Computed values

| Formula | Symmetry | Case | Functional | Remark | ²⁹Si isotropic hyperfine coupling constant [MHz] | Axial spin-dipolar term b of the ²⁹Si A-tensor (A∥ = a_iso + 2b) [MHz] |
|---|---|---|---|---|---|---|
| diamond cubic silicon | Fd-3m | substitutional Cl atom, charge +2, spin 1/2, about C2v symmetry, nucleus: Si with 4 Si at 2.35 to 2.37 Å, 3.54 Å from the atom with the most spin, mean of 4 alike | DD-PBE0 on HSE06 geometries | the isotropic part lacks core polarization | -12.5 | -0.79 |